Calculated properties

- orthorhombic Co2O3 (Pbcn): r²SCAN+U NN Co–O separation 1.85 Å
- orthorhombic Ba6AgIn5 (Cmmm): DFT-r2SCAN NN Ba–In separation 3.57 Å, NN Ba–Ag separation 3.60 Å
- LiPuO2(PO4) (P-1): DFT-r2SCAN NN P–O separation 1.52 Å, NN Pu–O separation 1.75 Å, NN Li–O separation 2.00 Å
- hexagonal PaHTe (P-6m2): DFT-r2SCAN NN Pa–H separation 2.32 Å, NN Pa–Te separation 3.21 Å
- C12H11ClN4O4 (P-1): r²SCAN+rVV10 NN H–N separation 1.02 Å, NN H–O separation 1.05 Å, NN C–H separation 1.08 Å, NN O–N separation 1.22 Å, NN C–O separation 1.23 Å, NN C–N separation 1.31 Å
- orthorhombic ScAg3 (Pmmn): DFT-r2SCAN NN Ag–Ag separation 2.89 Å, NN Sc–Ag separation 2.90 Å
- tetragonal TiFe4Si3 (P4/mmm): DFT-r2SCAN NN Fe–Si separation 2.37 Å, NN Ti–Fe separation 2.43 Å
- monoclinic C13H17FO3S (P21): r²SCAN+rVV10 NN C–H separation 1.08 Å, NN C–C separation 1.39 Å, NN C–F separation 1.41 Å, NN O–S separation 1.44 Å, NN C–O separation 1.47 Å
- Ba2Pd6AlB (R-3m): DFT-r2SCAN NN Pd–B separation 2.15 Å, NN Pd–Al separation 2.60 Å, NN Ba–Pd separation 3.19 Å
- cubic Zr6SnTe (Pm-3): DFT-r2SCAN NN Zr–Zr separation 2.77 Å, NN Zr–Sn separation 3.13 Å, NN Zr–Te separation 3.15 Å
- NaHfVSe4 (Cm): r²SCAN+rVV10 NN V–Se separation 2.58 Å, NN Hf–Se separation 2.63 Å, NN Na–Se separation 2.94 Å
- orthorhombic Sc3Co (Immm): DFT-r2SCAN NN Sc–Co separation 2.59 Å